DFT results

- Sn2La3BiPb2O12 (R3): PBEsol (remark: doubtful: the cell and its end members may not have kept one structure) energy of mixing from SnBi2PbO6 and SnLa2PbO6 in the R3 structure 4.664 meV/atom